Relaxed structures from a DFT study of one Ne atom in amorphous Ga2O3

They can include metastable forms, forms that only their symmetry keeps from distorting, and reference structures, such as a clean host or a free molecule. Many lattices were held, and may come from another functional. Learned potentials proposed many of the starting structures, and made any amorphous part.

A cell of the film with one added Ne (42 Ga, 1 Ne and 63 O atoms), relaxed in r2SCAN+rVV10:
106
Lattice="11.1142 0.0982 0.0598 0.1027 10.4354 0.2634 0.0527 0.2653 10.5203" pbc="T T T"
Ga 11.164 5.563 0.241
O 9.42 6.29 0.34
O 10.283 9.084 0.465
O 5.587 9.77 0.942
Ga 3.777 9.951 0.913
O 0.474 1.895 1.132
O 7.483 8.081 1.137
Ga 10.512 0.427 1.213
Ga 6.716 6.313 1.277
Ga 9.292 7.795 1.324
Ga 2.585 4.761 1.363
O 5.038 6.967 1.649
O 1.097 9.779 1.728
O 0.917 5.545 1.836
O 3.143 3.073 2.031
Ga 2.009 1.663 2.133
O 3.311 0.204 2.287
O 8.476 2.856 2.301
Ga 6.528 9.099 2.537
O 9.386 10.473 2.791
O 6.341 0.453 2.946
O 3.484 5.319 2.941
O 7.465 5.854 2.897
O 10.218 7.579 2.89
O 2.242 7.819 2.95
Ga 8.017 1.296 3.095
Ga 0.757 6.732 3.301
Ga 3.939 7.101 3.349
Ga 7.764 4.09 3.384
Ga 1.773 9.6 3.545
Ne 10.879 3.484 3.559
Ga 4.154 3.677 3.56
O 5.039 8.627 3.622
O 1.35 1.059 3.737
O 5.995 3.491 3.674
O 7.78 8.489 3.812
Ga 4.708 10.457 4.041
Ga 9.615 8.961 4.117
O 4.109 1.823 4.404
Ga 7.644 6.778 4.576
O 0.392 8.877 4.617
O 7.832 1.839 4.915
O 0.672 5.679 4.857
Ga 5.928 2.196 5.087
O 8.415 4.757 5.058
O 3.121 9.825 5.086
O 3.295 6.737 5.172
Ga 2.406 1.365 5.322
O 4.028 4.287 5.394
O 9.245 7.227 5.495
O 1.756 3.189 5.648
O 9.449 10.066 5.624
O 5.862 0.356 5.66
Ga 2.342 5.069 5.669
Ga 10.135 5.524 5.837
O 6.272 6.58 5.775
Ga 3.131 8.252 6.119
Ga 5.458 4.995 6.269
O 0.762 0.82 6.445
Ga 11.205 9.706 6.405
O 6.32 3.349 6.5
Ga 7.886 10.586 6.462
Ga 8.238 3.239 6.55
O 10.062 3.75 6.598
Ga 0.389 2.63 6.726
O 3.295 0.942 7.071
O 1.565 8.434 7.067
O 4.572 8.451 7.237
Ga 9.027 7.781 7.338
O 7.438 8.907 7.267
Ga 4.875 10.245 7.303
O 8.378 1.502 7.413
O 10.482 6.384 7.522
O 2.175 5.529 7.558
Ga 6.216 7.377 7.663
O 10.207 9.102 7.944
O 5.365 5.641 8.015
Ga 0.967 6.963 7.98
O 7.955 6.627 8.274
Ga 2.042 0.906 8.431
O 1.164 2.565 8.434
O 7.935 3.855 8.505
O 5.558 0.319 8.585
O 4.327 3.473 8.833
Ga 2.916 4.635 9.005
Ga 8.024 1.934 9.243
Ga 6.104 4.293 9.168
Ga 4.838 1.802 9.415
O 0.914 10.223 9.394
Ga 10.012 10.262 9.355
Ga 8.637 5.401 9.497
O 5.821 7.916 9.506
O 10.252 4.5 9.847
O 0.96 7.191 9.83
O 8.173 10.443 9.835
O 3.204 1.14 9.996
O 9.875 1.628 9.95
O 6.412 2.515 10.034
Ga 0.189 2.928 9.989
Ga 6.637 9.507 9.976
O 1.614 4.315 10.335
O 3.645 5.727 10.384
O 6.977 5.288 10.537
Ga 4.343 7.395 10.471
O 3.094 8.744 10.624
Ga 1.199 8.894 10.683

A cell of the film with one added Ne (42 Ga, 1 Ne and 63 O atoms), relaxed in r2SCAN+rVV10:
106
Lattice="11.1142 0.0982 0.0598 0.1027 10.4354 0.2634 0.0527 0.2653 10.5203" pbc="T T T"
Ga 0.057 5.466 0.193
O 9.432 6.304 0.319
O 10.292 9.091 0.469
O 5.595 9.784 0.939
Ga 3.786 9.978 0.917
O 0.434 1.904 1.149
O 7.492 8.089 1.129
Ga 10.498 0.425 1.206
Ga 6.742 6.31 1.25
Ne 5.374 3.475 1.288
Ga 9.298 7.798 1.315
Ga 2.575 4.766 1.393
O 5.073 6.982 1.645
O 1.094 9.793 1.737
O 0.91 5.55 1.853
Ga 1.945 1.653 2.173
O 3.015 3.096 2.16
O 3.301 0.226 2.293
O 8.461 2.866 2.324
Ga 6.522 9.102 2.527
O 9.375 10.473 2.787
O 6.33 0.465 2.938
O 3.538 5.329 2.933
O 7.478 5.851 2.885
O 10.216 7.584 2.882
O 2.245 7.814 2.934
Ga 8.01 1.294 3.1
Ga 0.753 6.741 3.316
Ga 3.947 7.105 3.345
Ga 7.749 4.093 3.412
Ga 1.774 9.584 3.549
Ga 4.12 3.681 3.623
O 5.033 8.636 3.618
O 1.312 1.024 3.772
O 5.978 3.543 3.786
O 7.772 8.501 3.807
Ga 4.705 10.463 4.042
Ga 9.614 8.958 4.108
O 4.106 1.818 4.425
Ga 7.631 6.789 4.559
O 0.398 8.838 4.618
O 0.659 5.654 4.847
O 7.82 1.828 4.919
Ga 5.922 2.188 5.127
O 8.404 4.744 5.08
O 3.121 9.817 5.09
O 3.267 6.73 5.161
Ga 2.401 1.351 5.332
O 3.997 4.282 5.443
O 9.241 7.217 5.473
O 1.742 3.175 5.637
O 9.463 10.06 5.615
O 5.858 0.342 5.655
Ga 2.316 5.065 5.692
O 6.259 6.576 5.749
Ga 10.128 5.515 5.833
Ga 3.124 8.238 6.118
Ga 5.465 4.987 6.254
Ga 11.216 9.695 6.4
Ga 7.894 10.582 6.448
O 0.77 0.804 6.47
Ga 8.244 3.243 6.545
O 6.311 3.332 6.549
O 10.073 3.744 6.585
Ga 0.389 2.618 6.731
O 3.306 0.939 7.077
O 1.568 8.43 7.074
O 4.57 8.43 7.23
O 7.439 8.903 7.236
Ga 9.027 7.785 7.31
Ga 4.872 10.22 7.295
O 8.406 1.496 7.387
O 10.478 6.384 7.514
O 2.163 5.531 7.575
Ga 6.218 7.373 7.655
O 10.215 9.088 7.936
O 5.377 5.641 7.999
Ga 0.956 6.968 7.994
O 7.958 6.633 8.245
Ga 2.042 0.901 8.431
O 1.169 2.563 8.437
O 7.983 3.868 8.473
O 5.555 0.295 8.573
O 4.334 3.493 8.848
Ga 2.921 4.649 9.025
Ga 6.147 4.287 9.113
Ga 8.059 1.922 9.204
Ga 10.027 10.246 9.348
Ga 4.84 1.801 9.357
O 0.923 10.213 9.401
Ga 8.668 5.418 9.461
O 5.826 7.917 9.5
O 10.27 4.508 9.842
O 0.968 7.196 9.843
O 8.185 10.428 9.805
O 9.885 1.623 9.932
O 6.444 2.495 9.931
O 3.216 1.152 9.986
Ga 0.198 2.931 9.991
Ga 6.643 9.508 9.975
O 1.625 4.306 10.355
O 3.628 5.747 10.405
O 7.013 5.304 10.488
Ga 4.351 7.405 10.481
O 3.107 8.76 10.64
Ga 1.215 8.896 10.701

A cell of the film with one added Ne (42 Ga, 1 Ne and 63 O atoms), relaxed in r2SCAN+rVV10:
106
Lattice="11.1142 0.0982 0.0598 0.1027 10.4354 0.2634 0.0527 0.2653 10.5203" pbc="T T T"
O 9.435 6.258 0.311
O 10.308 9.067 0.433
Ne 8.406 3.147 0.592
O 5.607 9.775 0.919
Ga 3.795 9.954 0.895
O 0.481 1.905 1.093
O 7.499 8.056 1.12
Ga 10.528 0.427 1.191
Ga 2.607 4.748 1.327
Ga 6.742 6.289 1.285
Ga 9.312 7.78 1.281
O 5.06 6.949 1.63
O 1.122 9.79 1.689
O 0.933 5.521 1.795
O 3.174 3.062 1.987
Ga 2.019 1.666 2.099
O 3.334 0.209 2.268
Ga 6.556 9.117 2.504
O 8.853 2.829 2.815
O 9.401 10.426 2.752
O 6.413 0.464 2.94
O 3.505 5.31 2.906
O 7.489 5.81 2.907
O 10.229 7.549 2.85
O 2.24 7.806 2.909
Ga 8.12 1.236 3.248
Ga 0.765 6.7 3.26
Ga 3.945 7.101 3.312
Ga 4.185 3.669 3.519
Ga 7.807 4.082 3.509
Ga 1.784 9.596 3.509
O 5.052 8.631 3.577
O 1.349 1.059 3.696
O 6.034 3.449 3.656
O 7.781 8.474 3.782
Ga 4.746 10.449 4.041
Ga 9.624 8.913 4.089
O 4.106 1.828 4.369
Ga 7.619 6.789 4.57
O 0.395 8.877 4.58
O 0.654 5.649 4.816
O 7.77 1.792 5.034
O 3.118 9.818 5.049
Ga 5.888 2.183 5.111
O 3.273 6.732 5.127
O 8.354 4.806 5.177
Ga 2.405 1.355 5.28
O 4.038 4.29 5.349
O 9.251 7.245 5.451
O 5.798 0.308 5.607
O 1.764 3.183 5.605
Ga 2.34 5.057 5.622
O 9.429 10.079 5.563
O 6.227 6.6 5.744
Ga 10.124 5.518 5.825
Ga 3.103 8.244 6.08
Ga 5.451 4.995 6.251
O 0.767 0.817 6.405
Ga 11.191 9.719 6.357
O 6.286 3.339 6.516
Ga 7.876 10.581 6.462
Ga 8.225 3.236 6.582
O 10.064 3.732 6.56
Ga 0.398 2.628 6.685
O 3.298 0.939 7.041
O 1.543 8.435 7.028
O 4.532 8.424 7.222
O 7.42 8.912 7.235
Ga 9.019 7.795 7.291
Ga 4.853 10.211 7.283
O 8.404 1.479 7.429
O 2.168 5.528 7.513
O 10.469 6.399 7.49
Ga 6.191 7.376 7.632
Ga 0.964 6.962 7.944
O 10.185 9.124 7.894
O 5.353 5.644 7.991
O 7.945 6.634 8.209
Ga 2.037 0.89 8.391
O 1.176 2.553 8.391
O 5.575 0.316 8.537
O 7.934 3.859 8.482
O 4.32 3.476 8.789
Ga 2.921 4.646 8.963
Ga 6.101 4.294 9.137
Ga 8.005 1.89 9.219
Ga 4.816 1.797 9.345
Ga 10.028 10.258 9.33
Ga 8.659 5.429 9.42
O 0.925 10.196 9.351
O 5.818 7.927 9.468
O 10.313 4.534 9.705
O 0.978 7.191 9.791
O 8.183 10.419 9.84
O 9.894 1.609 9.916
Ga 0.203 2.931 9.938
Ga 6.638 9.501 9.95
O 3.206 1.12 9.956
O 6.388 2.501 9.979
O 1.637 4.303 10.299
O 3.655 5.725 10.35
O 6.968 5.338 10.47
Ga 4.364 7.386 10.454
Ga 0.132 5.722 10.649
O 3.116 8.737 10.615
Ga 1.223 8.889 10.658

A cell of the film with one added Ne (42 Ga, 1 Ne and 63 O atoms), relaxed in r2SCAN+rVV10:
106
Lattice="11.1142 0.0982 0.0598 0.1027 10.4354 0.2634 0.0527 0.2653 10.5203" pbc="T T T"
Ga 11.161 5.562 0.227
O 9.414 6.271 0.371
O 10.304 9.025 0.569
Ga 3.79 9.971 0.915
O 5.593 9.756 0.969
O 0.483 1.958 1.153
O 7.486 8.075 1.171
Ga 10.514 0.498 1.27
Ga 2.573 4.762 1.35
Ga 6.699 6.315 1.293
Ga 9.281 7.742 1.404
O 5.021 6.96 1.659
O 1.109 9.846 1.736
O 0.902 5.539 1.831
O 3.177 3.085 1.994
Ga 2.037 1.675 2.113
O 3.335 0.213 2.296
O 8.548 2.89 2.354
Ga 6.542 9.111 2.559
O 9.406 10.502 2.846
O 6.359 0.471 2.94
O 3.443 5.339 2.939
O 7.473 5.883 2.913
O 2.214 7.839 2.942
O 10.209 7.571 2.963
Ga 8.024 1.328 3.111
Ga 0.754 6.716 3.297
Ga 3.923 7.124 3.335
Ga 7.777 4.119 3.403
Ga 4.168 3.703 3.531
O 6.007 3.5 3.636
O 5.047 8.63 3.629
Ga 1.77 9.629 3.552
O 1.371 1.095 3.72
O 7.793 8.524 3.848
Ga 4.734 10.465 4.055
Ga 9.624 8.999 4.173
O 4.122 1.855 4.387
Ga 7.651 6.805 4.6
O 0.392 8.928 4.644
O 7.811 1.85 4.923
O 0.654 5.672 4.854
Ga 5.921 2.228 5.087
O 8.402 4.797 5.087
O 3.133 9.846 5.088
O 3.278 6.78 5.161
Ga 2.449 1.373 5.301
O 4.028 4.343 5.351
O 9.251 7.252 5.526
O 5.81 0.348 5.623
O 1.804 3.228 5.587
Ga 2.346 5.112 5.636
O 9.45 10.108 5.705
O 6.263 6.633 5.784
Ga 10.12 5.519 5.851
Ga 3.135 8.282 6.13
Ga 5.422 5.063 6.257
O 0.888 0.837 6.395
Ga 0.123 9.632 6.38
O 6.274 3.436 6.453
Ga 7.814 10.582 6.457
Ga 8.168 3.269 6.587
O 10.045 3.7 6.57
Ga 0.472 2.702 6.673
O 3.336 0.99 7.102
O 1.571 8.451 7.087
O 4.561 8.462 7.265
O 7.422 8.905 7.275
Ga 4.879 10.255 7.323
O 7.869 1.557 7.431
Ga 9.03 7.789 7.36
O 2.174 5.548 7.537
O 10.486 6.365 7.532
Ne 10.09 1.331 7.644
Ga 6.216 7.388 7.678
O 5.351 5.666 8.021
Ga 0.96 6.973 7.988
O 10.218 9.088 7.988
O 7.958 6.638 8.3
Ga 2.019 0.897 8.41
O 1.141 2.564 8.423
O 7.913 3.862 8.533
O 5.509 0.286 8.642
O 4.311 3.492 8.813
Ga 2.91 4.664 8.991
Ga 6.078 4.308 9.178
Ga 7.937 1.901 9.289
Ga 4.791 1.815 9.394
O 0.892 10.228 9.428
Ga 8.622 5.4 9.52
O 5.825 7.9 9.53
Ga 10.002 10.145 9.491
O 10.244 4.502 9.826
O 0.96 7.204 9.838
O 8.17 10.407 9.841
O 3.17 1.15 10.006
Ga 0.169 2.925 9.99
Ga 6.622 9.492 10.002
O 9.825 1.606 10.061
O 6.351 2.524 10.072
O 1.604 4.331 10.312
O 3.638 5.736 10.38
Ga 4.333 7.402 10.479
O 6.959 5.289 10.555
O 3.096 8.757 10.643
Ga 1.21 8.903 10.728

A cell of the film with one added Ne (42 Ga, 1 Ne and 63 O atoms), relaxed in r2SCAN+rVV10:
106
Lattice="10.7767 0.0736 0.2596 0.0737 10.7479 0.222 0.2595 0.2242 10.6648" pbc="T T T"
Ga 5.103 0.138 0.2
Ga 2.94 7.804 0.246
O 7.635 2.391 0.351
Ga 7.177 6.999 0.472
O 1.908 3.018 0.836
O 5.483 6.386 0.831
O 10.199 9.267 0.892
Ga 8.275 9.907 1.337
Ga 10.026 5.468 1.352
O 5.199 3.554 1.608
O 6.457 10.36 1.706
Ga 8.708 2.366 1.824
Ne 1.742 10.747 1.813
O 4.141 0.611 1.948
O 9.987 3.714 1.87
O 2.223 8.018 1.914
O 7.829 8.082 1.871
Ga 0.396 8.379 1.92
O 8.97 0.551 2.137
Ga 5.249 5.268 2.272
Ga 0.917 3.095 2.356
O 10.463 6.781 2.542
Ga 4.32 2.296 2.688
O 5.066 8.205 3.032
Ga 5.146 10.072 3.127
O 3.784 5.69 3.241
O 0.382 1.59 3.299
O 7.867 2.972 3.364
O 0.932 4.602 3.448
O 6.709 5.751 3.367
Ga 6.83 7.636 3.384
Ga 3.282 7.541 3.476
O 2.779 2.819 3.592
O 10.757 9.377 3.693
Ga 9.872 0.291 3.772
O 5.407 2.202 4.239
Ga 2.601 4.604 4.24
Ga 7.867 4.567 4.286
Ga 10.864 6.237 4.324
O 2.759 9.156 4.293
O 1.864 6.693 4.572
O 8.285 0.467 4.78
O 9.121 5.764 4.751
O 7.649 8.364 4.842
Ga 1.494 1.583 4.852
Ga 7.234 2.013 4.943
Ga 0.963 8.956 5.027
O 5.314 10.194 4.968
O 2.922 0.617 5.481
O 0.314 10.756 5.484
Ga 4.627 1.244 5.641
O 10.479 7.625 5.743
O 0.821 2.989 5.781
O 7.665 3.601 5.856
Ga 8.71 7.236 5.922
O 4.227 7.475 5.925
O 2.983 4.821 6.024
Ga 3.67 9.397 5.97
Ga 7.142 9.954 5.964
O 6.399 0.952 6.418
Ga 2.577 6.677 6.359
O 1.9 8.614 6.664
O 5.65 5.032 6.909
Ga 9.999 0.234 7.012
Ga 5.751 6.937 6.994
O 6.323 8.744 7.103
O 4.394 2.279 7.227
Ga 4.123 4.072 7.244
O 7.663 6.411 7.163
O 8.661 9.805 7.222
Ga 10.79 3.379 7.592
Ga 7.401 4.47 7.589
O 4.118 10.013 7.752
O 9.758 1.822 7.863
O 1.629 6.4 7.928
Ga 5.836 1.558 8.211
O 9.391 4.556 8.155
Ga 0.908 8.159 8.226
O 7.275 2.706 8.502
O 10.924 10.047 8.619
O 1.289 3.613 8.658
O 4.899 7.317 8.684
O 9.894 7.687 8.792
Ga 5.633 9.071 8.805
Ga 8.701 9.154 8.94
O 3.768 4.568 8.958
Ga 3.009 10.213 9.153
Ga 9.732 5.93 9.311
O 6.262 10.742 9.349
Ga 2.093 5.278 9.392
Ga 8.723 1.883 9.467
O 6.504 4.918 9.559
O 1.874 0.719 9.654
O 7.267 8.335 9.723
O 1.991 8.714 9.66
Ga 4.906 5.859 9.806
O 5.094 2.038 10.063
Ga 1.392 2.472 10.084
O 8.805 10.7 10.137
O 0.463 5.731 10.191
Ga 10.932 10.798 10.337
O 10.405 1.865 10.518
Ga 6.279 3.376 10.53
O 4.309 9.556 10.507
O 3.237 6.241 10.674
O 8.75 5.956 10.953

A cell of the film with one added Ne (42 Ga, 1 Ne and 63 O atoms), relaxed in r2SCAN+rVV10:
106
Lattice="10.7767 0.0736 0.2596 0.0737 10.7479 0.222 0.2595 0.2242 10.6648" pbc="T T T"
Ga 5.089 0.138 0.203
O 7.624 2.376 0.336
Ga 2.966 7.75 0.27
Ga 7.16 6.995 0.484
O 1.901 3.097 0.809
O 5.467 6.378 0.829
O 10.161 9.235 0.906
Ga 10.023 5.477 1.338
Ga 8.251 9.903 1.341
O 5.197 3.544 1.598
O 6.438 10.377 1.715
Ga 8.707 2.368 1.801
O 9.984 3.717 1.843
O 4.089 0.594 1.942
O 2.238 8.024 1.924
O 7.805 8.084 1.878
Ga 0.412 8.384 1.913
O 8.968 0.553 2.116
Ga 0.919 3.117 2.336
Ga 5.248 5.256 2.269
O 10.459 6.79 2.533
Ga 4.309 2.286 2.673
O 5.066 8.205 3.039
Ga 5.115 10.074 3.135
O 0.428 1.562 3.227
O 3.793 5.694 3.242
O 7.902 2.971 3.363
O 0.92 4.611 3.432
O 6.714 5.745 3.358
Ga 6.823 7.634 3.396
Ga 3.288 7.538 3.49
O 2.781 2.846 3.577
Ga 9.885 0.304 3.747
O 10.792 9.405 3.675
O 5.438 2.19 4.198
Ga 2.587 4.629 4.234
Ga 7.875 4.567 4.282
Ga 10.862 6.247 4.311
O 2.765 9.141 4.31
O 1.871 6.669 4.575
O 8.297 0.456 4.76
Ga 1.506 1.602 4.801
O 9.125 5.763 4.76
Ga 7.261 2.009 4.932
O 7.639 8.351 4.863
Ga 0.968 8.981 5.024
O 5.324 10.182 4.976
O 2.964 0.624 5.359
O 0.328 10.779 5.481
Ga 4.658 1.245 5.599
O 0.786 2.994 5.739
O 10.481 7.644 5.711
O 7.663 3.603 5.852
Ga 8.722 7.232 5.927
O 4.225 7.487 5.948
O 2.979 4.821 6.021
Ga 3.663 9.408 5.995
Ga 7.164 9.954 5.969
O 6.42 0.948 6.408
Ga 2.571 6.679 6.37
O 1.888 8.607 6.667
O 5.671 5.058 6.886
Ga 10.052 0.229 7.041
Ga 5.761 6.961 7.005
O 6.316 8.778 7.131
O 4.428 2.295 7.177
Ga 4.153 4.089 7.209
O 7.677 6.437 7.189
O 8.7 9.81 7.229
Ne 1.954 1.323 7.525
Ga 10.783 3.396 7.574
Ga 7.402 4.477 7.587
O 9.748 1.835 7.842
O 4.045 10.033 7.808
O 1.608 6.387 7.929
O 9.393 4.577 8.142
Ga 5.83 1.553 8.197
Ga 0.915 8.165 8.247
O 0.28 10.04 8.383
O 7.265 2.708 8.495
O 1.268 3.578 8.679
O 4.881 7.311 8.683
O 9.89 7.733 8.8
Ga 5.579 9.081 8.823
O 3.765 4.564 8.92
Ga 8.63 9.147 8.935
Ga 9.729 5.959 9.296
Ga 2.963 10.184 9.258
O 6.257 10.744 9.349
Ga 8.718 1.878 9.445
Ga 2.081 5.239 9.391
O 6.495 4.911 9.551
O 7.224 8.329 9.737
O 1.991 8.649 9.706
Ga 4.895 5.845 9.796
O 1.904 0.627 9.992
O 5.073 2.033 10.052
Ga 1.387 2.438 10.123
O 8.807 10.683 10.123
O 0.455 5.747 10.176
Ga 10.915 10.784 10.394
O 10.389 1.861 10.499
Ga 6.268 3.364 10.518
O 4.335 9.509 10.522
O 3.235 6.189 10.685
O 8.745 5.97 10.939

A cell of the film with one added Ne (42 Ga, 1 Ne and 63 O atoms), relaxed in r2SCAN+rVV10:
106
Lattice="10.7767 0.0736 0.2596 0.0737 10.7479 0.222 0.2595 0.2242 10.6648" pbc="T T T"
Ga 5.084 0.111 0.163
Ga 2.938 7.806 0.23
O 7.685 2.475 0.336
Ga 7.17 6.998 0.493
O 5.48 6.374 0.845
O 1.954 3.046 0.853
O 10.183 9.252 0.885
Ga 10.047 5.511 1.33
Ga 8.253 9.867 1.326
O 5.171 3.553 1.609
O 6.367 10.101 1.591
Ga 8.815 2.389 1.78
O 10.062 3.752 1.819
O 4.12 0.602 1.944
O 7.879 8.029 1.906
O 2.246 8.07 1.904
Ga 0.413 8.405 1.911
O 8.946 0.541 2.099
Ga 5.236 5.26 2.29
Ne 6.572 1.438 2.359
Ga 0.958 3.126 2.371
O 10.512 6.795 2.539
Ga 4.266 2.301 2.693
O 5.054 8.144 3.068
Ga 5.059 10.003 3.098
O 0.395 1.578 3.247
O 3.755 5.673 3.239
O 8.036 2.993 3.4
O 6.703 5.731 3.382
Ga 6.835 7.616 3.397
O 0.908 4.606 3.501
Ga 3.263 7.526 3.474
O 2.739 2.831 3.599
Ga 9.854 0.313 3.745
O 10.782 9.418 3.674
O 5.369 2.329 4.28
Ga 2.583 4.614 4.274
Ga 7.906 4.583 4.294
Ga 10.865 6.265 4.332
O 2.774 9.168 4.279
O 1.865 6.711 4.582
O 8.253 0.48 4.742
Ga 1.468 1.587 4.84
O 9.118 5.818 4.753
Ga 7.242 2.056 4.949
O 7.633 8.375 4.854
O 5.308 10.226 4.933
Ga 0.967 8.996 5.017
O 2.917 0.638 5.464
O 0.294 10.785 5.473
Ga 4.616 1.289 5.628
O 10.478 7.672 5.737
O 0.824 2.989 5.794
O 7.682 3.631 5.87
Ga 8.712 7.27 5.935
O 4.235 7.502 5.937
Ga 7.134 9.98 5.948
O 2.986 4.846 6.045
Ga 3.673 9.423 5.96
O 6.389 0.977 6.397
Ga 2.585 6.709 6.37
O 1.9 8.633 6.649
O 5.666 5.056 6.902
Ga 10.04 0.256 7.043
Ga 5.761 6.961 6.999
O 6.329 8.779 7.117
O 4.386 2.293 7.24
Ga 4.146 4.092 7.242
O 7.674 6.446 7.186
O 8.676 9.855 7.226
Ga 10.799 3.41 7.605
Ga 7.405 4.491 7.599
O 4.081 10.035 7.756
O 9.767 1.853 7.877
O 1.603 6.418 7.914
Ga 5.84 1.569 8.199
O 9.403 4.597 8.151
Ga 0.895 8.194 8.213
O 0.292 10.069 8.351
O 7.275 2.721 8.495
O 1.288 3.608 8.691
O 4.884 7.32 8.676
O 9.872 7.768 8.788
Ga 5.577 9.087 8.805
Ga 8.595 9.18 8.926
O 3.769 4.585 8.95
Ga 2.946 10.225 9.146
Ga 9.732 5.991 9.291
O 6.274 10.745 9.313
Ga 2.09 5.291 9.379
Ga 8.727 1.915 9.464
O 6.5 4.929 9.556
O 7.219 8.336 9.749
O 1.981 8.697 9.657
O 1.901 0.691 9.837
Ga 4.903 5.868 9.813
O 5.124 2.033 10.072
Ga 1.41 2.473 10.129
O 8.819 10.709 10.12
O 0.468 5.796 10.164
Ga 10.921 10.807 10.364
O 10.407 1.881 10.549
Ga 6.283 3.392 10.538
O 4.3 9.551 10.461
O 3.232 6.242 10.678
O 8.761 5.979 10.938

A cell of the film with one added Ne (42 Ga, 1 Ne and 63 O atoms), relaxed in r2SCAN+rVV10:
106
Lattice="10.7767 0.0736 0.2596 0.0737 10.7479 0.222 0.2595 0.2242 10.6648" pbc="T T T"
Ga 5.088 0.118 0.203
Ga 2.968 7.772 0.247
O 7.562 2.26 0.379
Ga 7.175 7.014 0.496
O 1.882 3.061 0.855
O 5.502 6.357 0.865
O 10.169 9.219 0.895
Ga 10.066 5.474 1.29
Ga 8.249 9.864 1.362
Ne 7.448 4.485 1.54
O 5.108 3.531 1.594
O 6.429 10.33 1.713
Ga 8.72 2.308 1.81
O 9.96 3.714 1.822
O 4.083 0.568 1.944
O 7.798 8.049 1.937
O 2.238 8.052 1.9
Ga 0.409 8.372 1.908
O 8.973 0.502 2.135
Ga 5.172 5.246 2.293
Ga 0.874 3.091 2.362
O 10.514 6.751 2.515
Ga 4.278 2.258 2.679
O 5.031 8.179 3.042
Ga 5.101 10.045 3.135
O 3.691 5.677 3.212
O 0.401 1.537 3.256
O 7.95 2.921 3.414
Ga 6.773 7.59 3.436
O 0.875 4.554 3.506
O 6.564 5.715 3.509
Ga 3.242 7.535 3.47
O 2.765 2.796 3.622
O 10.767 9.361 3.681
Ga 9.869 0.265 3.778
O 5.42 2.173 4.205
Ga 7.816 4.536 4.322
Ga 2.564 4.581 4.252
Ga 10.833 6.222 4.312
O 2.75 9.148 4.3
O 1.84 6.686 4.576
O 9.066 5.77 4.701
O 8.265 0.415 4.76
Ga 1.494 1.555 4.835
Ga 7.251 1.978 4.948
O 7.607 8.33 4.882
Ga 0.952 8.938 5.019
O 5.298 10.17 4.979
O 2.923 0.6 5.486
O 0.3 10.74 5.476
Ga 4.632 1.235 5.612
O 10.456 7.602 5.719
O 0.811 2.931 5.799
O 7.648 3.572 5.888
Ga 8.695 7.202 5.922
O 2.987 4.817 6.023
O 4.228 7.481 5.958
Ga 3.651 9.401 5.987
Ga 7.15 9.934 5.979
O 6.397 0.931 6.413
Ga 2.575 6.671 6.357
O 1.892 8.6 6.649
O 5.67 5.042 6.922
Ga 5.757 6.946 7.02
Ga 10.057 0.233 7.055
O 4.403 2.277 7.195
Ga 4.147 4.07 7.225
O 7.68 6.414 7.211
O 6.332 8.756 7.154
O 8.693 9.833 7.244
Ga 10.793 3.355 7.612
Ga 7.406 4.462 7.618
O 4.069 10.017 7.798
O 9.719 1.825 7.874
O 1.621 6.392 7.924
O 9.419 4.575 8.138
Ga 5.817 1.53 8.194
Ga 0.937 8.195 8.226
O 0.348 10.086 8.364
O 7.243 2.697 8.528
O 1.319 3.549 8.665
O 4.892 7.3 8.702
O 9.918 7.772 8.733
Ga 5.572 9.08 8.834
O 3.799 4.551 8.946
Ga 8.604 9.134 8.926
Ga 9.811 5.997 9.223
Ga 2.95 10.224 9.203
Ga 2.126 5.242 9.374
O 6.284 10.739 9.352
Ga 8.683 1.834 9.475
O 6.521 4.886 9.607
O 2.005 8.672 9.684
Ga 4.929 5.841 9.822
O 7.208 8.339 9.756
O 1.895 0.662 9.921
O 5.027 1.998 10.044
Ga 1.377 2.449 10.132
O 0.506 5.711 10.142
O 8.825 10.65 10.13
Ga 10.912 10.784 10.385
O 10.371 1.861 10.532
Ga 6.227 3.312 10.517
O 4.328 9.528 10.499
O 3.261 6.207 10.689
O 8.874 6.164 10.846
